Computed values

## clean W(110) surface, reaction [C4H9S]* + TaCl5 → Cl* + [C4H9S]TaCl4 at a full inhibitor layer of butanethiol (bound by BuSH → C4H9S* + ½ H2; 6.1 per nm²), less one molecule per cell,, 1.48 nm² surface unit cell
r2SCAN+rVV10 results
remark: other bonds change too; the reference layer relaxed to a lower form
Bader net atomic charge of the reacting W at the saddle point: 0.13 e
Bader net atomic charge of the reacting S at the saddle point: -0.71 e
Bader net atomic charge of the reacting Ta at the saddle point: 1.71 e
Bader net atomic charge of the reacting Cl at the saddle point: -0.64 e

## clean Ru(10-10) surface, bis(ethylcyclopentadienyl)ruthenium adsorbed, 0.92 nm² supercell, gas pressure 10 Pa
transition-state theory on optB88-vdW//r2SCAN+rVV10 results
remark: not checked against measurements; crowded by its periodic images; its electronic state is in doubt; r2SCAN+rVV10's magnetism here may be an artefact; the adsorbed molecule has a nearly broken bond
common logarithm of the fraction of sites occupied by the intact molecule at equilibrium at 250 °C, disregarding reactions: 0.0